Nb3Ta2C2N3 (space group Amm2), ε_biax = -1% in the (001) plane
functional: PET-MAD-S 1.6 (machine-learned potential)
volume: 11.0 Å³ per atom

ordered Ga0.5Al0.5N (space group P3m1), +1.5% uniaxial deformation along [0001]
functional: DFT-PBE
volume: 11.3 Å³ per atom